Simulation summary

We ran PBEsol+SOC on MgRhCo2C [P4/mmm, tetragonal] and found that its D(E) averaged from about 0.2 eV below to about 0.2 eV above EF is 0.666 states/eV per atom, its maximum site-projected spin moment is 0.508 Bohr magnetons and its largest single-atom μ_orb (magnitude) is 0.007 Bohr magnetons.